Simulation summary

Sr2MnFeO6 (Fm-3m), double counting: following, kelvin: 600 by PBEsol+DMFT at 600 K, paramagnetic → energy gap from paramagnetic DMFT 0.0 eV, largest long-lived local moment along one axis in paramagnetic DMFT 3.7 μB, largest equal-time local moment along one axis in DMFT 3.86 μB